Compound & System & Functional & Remark & O 1s XPS peak position on a binding-energy scale zeroed at the adsorbate-free surface's vacuum level and calibrated with one measured line [eV] & E_B(O 1s) − E_B(substrate O 1s) [eV] \\
\hline
OH-terminated α-cristobalite SiO2(101) bearing 4.9 single Si–OH groups per square nanometer & surface O atom (bonded to Si, and to Si of the adsorbate; 0.1 Å above the adsorbate-free surface's top heavy atom) beside the adsorbed product of the step O-SiH2(NEt2)* + H → O-SiH2* + HNEt2 (earlier: SiH2(NEt2)2 binds at O-H and loses NEt2 as HNEt2), θ = 0.61 nm⁻² & PBEsol ΔSCF on r2SCAN+rVV10 geometries & its lab check passed, but had no case like this; the product may have lower forms & 538.10 & 0.16 \\